Computed values

[r2SCAN+rVV10//rev-vdW-DF2] cyclo[CH2CH2CH2CH2CH2CH2CH2CH2] adsorbed on Ir(111) (remark: the same calculation in rev-vdW-DF2 missed its lab check): E_ads (negative if bound) = -1.07 eV, ΔE_form (ref. CH4(g) and H2(g)) = 5.12 eV